Formula  Space group  Case  Functional  Remark  Result
amorphous In-Zn-O with In:Zn = 2:1  -  O atom (neighbours Zn at 1.92 Å (which has 4 O), In at 2.05 Å (5 O), In at 2.12 Å (5 O); 2.5 Å from the defect) at an O vacancy (charge +2; the missing O was bonded to 3 In and 1 Zn; nearest metals In at 2.3 Å, In at 2.5 Å, In at 2.6 Å, In at 2.8 Å and Zn at 2.9 Å)  LAK on r2SCAN geometries  such values missed their lab check; a learned potential made the glass; includes a lasting rearrangement of the glass  ¹⁷O NMR quadrupolar coupling parameter C_Q 4.27 MHz; asymmetry η_Q of the quadrupole coupling tensor 0.45
OH-terminated α-quartz SiO₂(0001) (geminal silanols, 9.7 OH/nm²)  -  etch step (*O)SiF3 + PF3(g) → *OPF2 + SiF4(g) (PF3 breaking the last Si-O back bond; once the site has reacted with 1 HF), 1.44 nm² cell  RPBE//r2SCAN+rVV10  not checked against measurements  adsorption energy E_ads before reaction (negative = exothermic) 0.19 eV; net energy change from isolated reactants to isolated products 0.06 eV; net energy change from separated reactants to separated products at the best site located -0.15 eV; reaction energy from separated reactants to adsorbed products 0.20 eV
free-standing rock-salt (Fm-3m) GaN(100) slab with 8 cation layers  -  2×2 cell, with 3 H2O taken up on each face per 36 Å² cell  r2SCAN on r2SCAN+rVV10 geometries  not checked against measurements; it may have no barrier to the lower form; only metastable  E − E(bulk P63mc wurtzite + free H₂O) at 0 K 756.7 meV per cation
anatase (TiO₂)  -  Mg_Ti-Y_Ti complex, charge -1, atom: Y with 6 O at 2.12 to 2.27 Å, part of the defect  r2SCAN ΔSCF  such values missed their lab check, which had only other elements  ΔE_B(Y 3d) relative to Y_Ti (q = -1) 0.78 eV; initial-state contribution to the Y 3d core-level shift relative to substitutional Y on the Ti site in charge state -1 0.82 eV; final-state relaxation contribution to the Y 3d BE shift (reference: Y on the Ti sublattice at charge -1) -0.04 eV
alpha-Al2O3  R-3c  Ga on Al's site next to Hf on Al's site, charge 0, spin 1/2, about C3 symmetry, nucleus: O with 2 Al at 1.80 Å and 1 Hf at 2.04 Å, 2.42 Å from the atom with the most spin, mean of 3 alike  DD-PBE0 on HSE06 geometries  this charge is never the stable one  ¹⁷O isotropic hyperfine coupling constant -58.1 MHz; anisotropic ¹⁷O hyperfine coupling constant b (A∥ = a + 2b) -15.0 MHz; ¹⁷O quadrupole coupling constant -3.00 MHz; integrated spin magnetization in the atom's Voronoi volume 0.102 electrons
polar orthorhombic (Pca21) HfO2 with Y on 6.25% of the cation sites and compensating vacancies on 1.56% of the O sites, with the dopants filling adjacent cation planes in turn, normal to the polar phase's b axis  -  stress-free, Hf30Y2O63 cell, single domain, axis 1 the long one and 3 along the polarization as counted from fluorite  DFT-r2SCAN  not checked against measurements  elastic stiffness constant C11 365 GPa; elastic stiffness constant C22 393 GPa; elastic stiffness constant C33 388 GPa; elastic stiffness constant C23 125 GPa; elastic stiffness constant C13 104 GPa; elastic stiffness constant C12 139 GPa
hydroxylated monoclinic HfO₂(1̄11) surface (2.3 terminal OH/nm², 2.3 bridging OH/nm²)  -  Cl atom (bonded to Sn, and to Hf of the surface; Cl-Sn 2.37 Å, Cl-surface Hf 2.92 Å) of intact adsorbed SnCl4, coverage 0.76 per nm²  r2SCAN ΔSCF on r2SCAN+rVV10 geometries  not checked against measurements; a bond of the surface opens  ΔBE(Cl 2p3/2) vs. Cl bonded to Sn in SnCl₄(g) -1.59 eV; initial-state contribution to the Cl 2p3/2 core-level shift relative to Cl bonded to Sn in gas-phase SnCl₄ -0.23 eV; Cl 2p3/2 core-level shift minus its initial-state part, relative to Cl bonded to Sn in gas-phase SnCl₄ -1.36 eV
HfZrO₄  Pc  Ti_Hf-Hᵢ complex, polar orthorhombic phase, Hf and Zr in alternate (001) planes, charge -3, spin 1, about C1 symmetry, nucleus: Ti with 7 O at 2.18 to 2.42 Å, part of the defect and with the most spin  DFT-HSE06  -  integrated spin magnetization in the atom's Voronoi volume 1.664 electrons; l = 0 projected spin population in the atom's PAW sphere 0.008 electrons; p-orbital spin population in the atom's PAW sphere 0.010 electrons; d-projected spin magnetization within the atom's PAW sphere 1.566 electrons
A-type La₂O₃  -  Ge_La-N_O complex, charge +3, spin 1/2, on the O site with 4 La at a mean 2.39 Å, about C1 symmetry, nucleus: O with 5 La at 2.42 to 2.99 Å, 3.08 Å from the atom with the most spin  DD-PBE0 on HSE06 geometries  -  ¹⁷O isotropic hyperfine coupling constant -6.29 MHz; anisotropic ¹⁷O hyperfine coupling constant b (A∥ = a + 2b) -4.60 MHz; ¹⁷O quadrupole coupling constant 0.96 MHz; integrated spin magnetization in the atom's Voronoi volume 0.027 electrons
SiI adsorbed on Si-terminated TaSi2(10-12) precovered with 7.9 Si per nm²  -  1.53 nm² cell  rev-vdW-DF2  the surface itself rearranges  adsorbate net charge from Bader charge analysis 0.03 e; work function change upon adsorption, ΔΦ 0.03 eV; highest adsorbate normal-mode frequency (harmonic approximation) 431 cm⁻¹
AlN  -  B_Al  r2SCAN with HSE06 band edges + a polaron self-interaction correction  -  ZPL energy for electron capture by the +1 charge state 4.74 eV; relaxation energy for electron capture in charge state +1 1.35 eV; average phonon energy ⟨ħω⟩ for electron trapping at a defect of charge +1 59 meV; lower-bound Huang-Rhys factor for capture of an electron by the defect with charge +1 22.7; classical barrier for electron capture by multiphonon emission at a center of charge +1 2.14 eV; 300 K emission peak width (FWHM) for capture of a CBM electron by the +1 charge state 0.74 eV
rhombohedral LaAlO3  R-3c  Co on Al's site, in its lowest form at each charge  DFT-r2SCAN  not checked against measurements  (0/1−) thermodynamic transition level above the valence band edge 2.50 eV
clean Si(100)-p(2×2) surface with asymmetric dimers  -  Cl atom (bonded to Mo, and to Si of the surface; one of 4 alike) of intact adsorbed MoCl5, coverage 0.85 per nm²  r2SCAN on r2SCAN+rVV10 geometries  may be in another magnetic state; at best metastable, as a reacted form is lower  Bader atomic charge q(Cl) in the electronic ground state -0.68 e; initial-state Cl 2p3/2 CLS range over like atoms (max − min) 0.10 eV
amorphous In-Zn-O with In:Zn = 1:2  -  Zn atom (bonded to 4 O; 3.05 Å from the defect) at an O vacancy holding one H (charge -1; as H on metal; the missing O was bonded to 2 In and 2 Zn; nearest metals In at 1.9 Å, Zn at 2.1 Å, Zn at 2.1 Å, In at 2.2 Å and Zn at 3.5 Å)  DFT-r2SCAN  such values missed their lab check; a learned potential made the glass; it may ionize in a larger cell; metals trap two of the electrons, and in HSE06 such forms are almost never as stable as charge +1  zinc-67 quadrupolar coupling C_Q 24.6 MHz; asymmetry η_Q of the quadrupole coupling tensor 0.60
amorphous SiO_x (x = 1.5) in a supercell of composition Si₄₄O₆₆  -  one HF molecule, at one cell's bottleneck, in a ring of 7 Si and 7 O atoms, centred 2.33 Å from the nearest atom of the undisturbed glass, closest contact H to O 1.53 Å  r2SCAN on r2SCAN+rVV10 geometries  not checked against measurements; the glass is a bond-switching model  gas permeation barrier, taken as the maximum insertion energy along the easiest path through the glass with respect to the free gas 0.20 eV; diffusion energy barrier ΔE_diff (top of the easiest pathway through the glass, with the lowest-energy site as zero) 0.67 eV
bare MgO(100)  -  band of the C-H stretch of CH3 bonded to N (the 2nd highest in wavenumber of 3 such; 2 modes per cell) at the reacting site after the step SiMe3(NMe2) → SiMe3* + NMe2*, 1.4 nm² cell  HSE06-D3(BJ)  not checked against measurements; the product may have lower forms  IR band intensity per simulation cell (electric field along the surface normal) 140 km/mol